Simulation summary

Within PBE+D3(BJ), a neutral interstitial Cu atom in ZrHfN2I2 in R3m (calculated in a cell of 24 atoms) (remark: doubtful) is found to have a total spin moment per cell of 0.000 Bohr magnetons and a maximum site-projected spin moment of 0.000 Bohr magnetons.

A Bi atom occupying a S lattice site (site 3 of 3) in TiHf2S3Se3 in P3m1 (substitution level 1/12) was studied in r2SCAN+rVV10 (remark: doubtful: the moment doesn't fit the electron count, so bands are partly filled on this k-mesh), where its total spin moment per cell equals 0.556 Bohr magnetons and its maximum site-projected spin moment equals 0.147 Bohr magnetons.

Within DFT-PBEsol, a P atom occupying an O lattice site (site 1 of 9) in YLa5O9 in Cm (substitution level 1/18) is found to have a total spin moment per cell of 1 Bohr magnetons and a maximum site-projected spin moment of 0.426 Bohr magnetons.

An As atom occupying a Se lattice site (6-fold site) in a sheet of Sb4SSe2Te3 (substitution level 1/4) was studied in DFT (LDA) (remark: doubtful), where its total spin moment per cell equals 0.333 Bohr magnetons and its maximum site-projected spin moment equals 0.098 Bohr magnetons.

A neutral O vacancy (4-fold site) in Ba2LaNbO6 in C2/m (40-atom cell) was studied in HSE03 (remark: doubtful), where its total spin moment per cell equals 0.500 Bohr magnetons and its maximum site-projected spin moment equals 0.054 Bohr magnetons.

Within PBE+D3(BJ), Ga substituting for Si in Hg2SiO4 in Fddd (1 in 4) is found to have a total spin moment per cell of 0.985 Bohr magnetons and a maximum site-projected spin moment of 0.081 Bohr magnetons.

A neutral B-site vacancy in BPS4 (boron thiophosphate) in I222 ((001)-oriented, in-plane biaxial strain of +2.4%, supercell size 36 atoms) was studied in rev-vdW-DF2 (remark: doubtful: the moment doesn't fit the electron count, so bands are partly filled on this k-mesh), where its total spin moment per cell equals 2.833 Bohr magnetons and its maximum site-projected spin moment equals 0.329 Bohr magnetons.

Within DFT (LDA), a Fe atom occupying a Pt lattice site in PtK2S2 in C2/m (substitution level 1/7) is found to have a total spin moment per cell of 2.001 Bohr magnetons and a maximum site-projected spin moment of 1.753 Bohr magnetons.

Within WC, N substituting for O in NaReO4 in I41/a (12.5% N) is found to have a total spin moment per cell of 1 Bohr magnetons and a maximum site-projected spin moment of 0.249 Bohr magnetons.

Within rev-vdW-DF2, an I atom occupying a S lattice site (site 3 of 4) in Ga3InS4 in P3m1 (substitution level 1/16) (remark: doubtful) is found to have a total spin moment per cell of 0.108 Bohr magnetons and a maximum site-projected spin moment of 0.007 Bohr magnetons.

A Ta atom occupying a Mo lattice site (site 2 of 2) in MoWS2Se2 in Pm (substitution level 1/4) was studied in DFT (LDA) (remark: doubtful), where its total spin moment per cell equals 0.001 Bohr magnetons and its maximum site-projected spin moment equals 0.000 Bohr magnetons.

Within DFT-PBEsol, a neutral native As interstitial in CuPt-ordered Ga2PAs in R3m (calculated in a cell of 28 atoms) is found to have a total spin moment per cell of 0.963 Bohr magnetons and a maximum site-projected spin moment of 0.157 Bohr magnetons.